DFT results

Task: estimate the r²SCAN+rVV10 result for the reaction Si-O + H2 → Si-H + H-O of one molecule with one Si-O bond in amorphous SiOCN with 11% H (modelled as Si40O40N18C10H14) (at one 1.67 Å bond picked for a low transition state, with the attacked Si bonded to 3 O and 1 C, and the leaving O to 2 Si at an angle of 158° to the bond) (remark: this method missed its lab check on reaction energies; the glass is a bond-switching model).
Answer: ΔE$_{rxn}$ (vs. free molecule + empty glass, negative = favourable) 0.93 eV